According to DFT (PBE), the (100) surface of Sn2Ge3 [C2/m] (6.2 Å film, hydrogen-capped) has a theoretical smallest valence-to-conduction band gap at the same k-point of 1.181 eV.

According to optB88-vdW, a neutral Zr self-interstitial in Zr3TiO8 [I-42m] (24-site supercell, all Δμ = 0 relative to the elemental phases) (remark: doubtful: it includes the strain energy of another functional's geometry) has a formation energy E_f of 2.43 eV.

At the DFT (PBEsol) level, SnGe2Si [I212121] shows an enthalpy of formation of 0.06 eV/atom.

At the DFT (PBE) level, the (1 0 0) orthorhombic NiSi surface [Pnma] (13.0 Å slab) shows a density of electronic states g(E) within roughly 0.2 eV on either side of the Fermi level of 0.451 states/eV per atom.

According to HSE06@PBE, the (1 1 0) zincblende InP surface [F-43m] (22.8 Å slab) has an ionization potential of 5.55 eV. When the (110) surface of InP (F-43m) is measured, the ionisation energy is 5.69 eV ((110) face, photothreshold).

According to DFT (PBEsol), Ta4Nb4CP7 [Imm2] has an enthalpy of formation of -0.90 eV/atom.

At the revPBE level, N at the O position in InCu3O2 [R-3m] (site fraction 1/8) shows a density of electronic states g(E) within roughly 0.4 eV on either side of the Fermi level of 0.176 states/eV per atom.

At the DFT (PBEsol) level, the (11-20) CdHgZn3S5 surface [R3m] (3.9 Å slab) shows an ionization potential of 5.99 eV.